amorphous InGaZnO4 with a low mass density of 5.53 g cm⁻³, 13 O atoms (those within 4 Å of the defect) at an O vacancy holding one H (charge +1; as H on metal; the missing O was bonded to 2 In and 1 Zn; nearest metals In at 2.1 Å, In at 2.1 Å, Zn at 2.7 Å, Zn at 3.6 Å and Zn at 3.6 Å); r2SCAN (remark: not checked against measurements; a learned potential made the glass; without the cell's charged background, about 0.2 eV higher per unit of positive charge); initial-state contribution to the mean oxygen 1s binding-energy shift from the same atoms in the absence of the defect 0.18 eV
hydroxylated monoclinic HfO2(-111), with 2.3 terminal OH and 2.3 bridging OH per nm², Br atom (in Br2Hf; bonded to Hf) of the adsorbed product of the step O-H* + O-HfBr3* → (O)2HfBr2* + HBr (earlier: HfBr4 binds at O-H and loses Br as HBr), coverage 0.76 per nm²; r2SCAN+rVV10 (remark: the product may have lower forms); Br-Hf bond distance 2.50 angstrom; height above the topmost non-hydrogen atom of the adsorbate-free surface 2.8 angstrom
one Zr atom on a perfect, vacancy-free 1H-WS2 ML sheet (freestanding), at the transition state for crossing the sheet; r2SCAN+rVV10; energy cost of deforming the sheet 8.95 eV
wurtzite gallium nitride, Fe_Ga-Vac_Ga, charge -3, spin 5/2, about C1 symmetry, nucleus: Fe with 4 N at 1.83 to 2.03 Å, part of the defect and with the most spin; r2SCAN on HSE06 geometries; ∫(ρ↑ − ρ↓) dV over the atom's Voronoi cell 3.930 electrons
In-Ga-O in the amorphous phase (In:Ga at. ratio 3:1), O atom (bonded to 3 In and 1 Ga; 2.79 Å from the defect) at interstitial H (charge -1; as H on metal; nearest metals In at 1.8 Å, In at 2.2 Å, In at 2.5 Å, In at 3.0 Å and In at 3.1 Å); LAK on r2SCAN geometries (remark: such values missed their lab check; a learned potential made the glass; usually not the lowest form at this charge); ¹⁷O NMR quadrupolar coupling parameter C_Q 2.56 MHz
two-atom system of uncharged Te and Ta in free space, lowest electronic state obtained, classical binary collision, repulsive part of the potential only, tantalum on tellurium at rest, incident energy in the lab frame; scalar-relativistic r2SCAN (remark: not checked against measurements); nuclear stopping cross section per target atom at a projectile energy of 242 eV 672 eV Å²; nuclear stopping cross section per target atom at a projectile energy of 725 eV 1290 eV Å²; nuclear stopping cross section per target atom at a projectile energy of 2418 eV 2450 eV Å²; nuclear stopping cross section per target atom at a projectile energy of 7254 eV 4140 eV Å²
hcp Ru Σ13 (31-40)[0001] symmetric tilt grain boundary containing W, substitutional at a Ru site 3.6 Å from the GB plane, one solute per 0.83 nm²; r2SCAN (remark: this method missed its lab check); segregation energy from substitutional solution in bulk ruthenium (negative when the solute is bound) -0.11 eV
Ir(111)-(2×2) with 0.25 ML of O in fcc sites, C atom (bonded to 2 O and C, and to O of the surface) of intact adsorbed CF3COOH, surface concentration Γ = 0.98 nm⁻²; RPBE ΔSCF on r2SCAN+rVV10 geometries (remark: not checked against measurements; at best metastable, as a reacted form is lower; a bond of the surface opens); C 1s core-level shift relative to C bonded to 2 O and one C in gas-phase CF3COOH after adding the work function of the adsorbate-free surface -2.87 eV
beta-silicon nitride, O_N-Vac_Si, charge -3, on the N site with 3 Si at 1.73 Å, atom: Si with 1 O at 1.63 Å and 3 N at 1.72 to 1.75 Å, 1.6 Å from the defect; PBEsol ΔSCF on r2SCAN geometries (remark: such values missed their lab check; the frozen core may make Si's shifts 10 to 20% too large); change in silicon 2p binding energy from its perfect-crystal value -0.95 eV
the reaction WBr5* + Si(CH3)3* → WBr4* + SiBr(CH3)3* on W(110); optB88-vdW//rev-vdW-DF2 (remark: this method puts whole depositions too far uphill); reaction energy at infinite separation of the adsorbed species 0.34 eV
cubic Mo3Si (trimolybdenum silicide) (space group Pm-3n, #223), point defect W_Si; r2SCAN; ΔV_rel, 216-site supercell 6.8 Å3; distance from the point-defect atom to the closest molybdenum atom 2.77 angstrom; QTAIM charge of the W defect atom -0.19 e
dissociation of adsorbed SiClF3 into SiF3* and Cl* on Si-terminated t-MoSi2(112) (tetragonal); optB88-vdW//rev-vdW-DF2 (remark: the same calculation in rev-vdW-DF2 missed its lab check); activation energy from the adsorbed reactant 0.57 eV; transition-state level on the energy profile, with the gas-phase reactant as zero 0.21 eV
diamond-cubic Ge (space group Fd-3m), Co on Ge's site, net spin 1 μB at charge 0 and 2 μB at charge -1; HISS (remark: may be a broken-symmetry spin state; depends on the cell's size; such values missed their lab check); vertical emission energy for radiative capture of an electron by the defect in charge state 0 0.84 eV; vertical optical transition energy for electron ionization at q = -1 0.93 eV; photon energy of vertical emission on hole capture at charge -1, if radiative 0.13 eV; vertical photoionization energy for hole emission from charge state 0 0.22 eV
Cu(111) (A1)/Ru(0001) (A3) heterojunction, mean of 3 small samples, listed from the bottom up, matched at 13:12 surface cells, strained by up to 1.4%, each crystal's close-packed rows turned from the last one's by 16°, with about 50% of the atoms exchanged at random between the two interfacial planes; r2SCAN + Landauer transport (remark: this method missed its lab check on sharp joins of pure metals; the mixing is imposed, and needn't be stable); ASR (area-specific resistance) 1.05 fΩ m²
initially unpassivated nickel (100) surface with nitrogen adsorbed to an areal density of 16.7 atoms/nm², reaction NH3(g) → N(surface) + 3/2 H2(g), 0.96 nm² surface cell; RPBE//r2SCAN+rVV10 (remark: r2SCAN+rVV10 missed its lab check; a rebuilt layer, which a real surface needn't reach; its electronic state is in doubt); average ΔE of reaction over the coverage range from zero to the present coverage 0.97 eV
thermal atomic layer deposition of WSi2 from WCl5 followed by SiH3Cl on the Si-terminated (112) surface of tetragonal WSi2, doses: 10 Pa for 2 s then 100 Pa for 10 s, with 5 s purges; a mean-field microkinetic model on optB88-vdW//rev-vdW-DF2 (worse than guessing on published processes) (remark: this model missed its lab check; some by-products' volatility is assumed; saturation is unsure, as dense layers rebuild the surface; a dose's limit may be the assumed depth at some temperatures; near this end, the cycles swing, perhaps falsely, and their mean is taken); ALD window lower temperature limit, 50–400 °C scan 300 °C